C at the N position (next to 3 Ga and 1 In) in Ga3InN3As (space group No. 8) (1 in 12) was studied in r²SCAN, where its substitution energy E_sub equals 1.8 eV.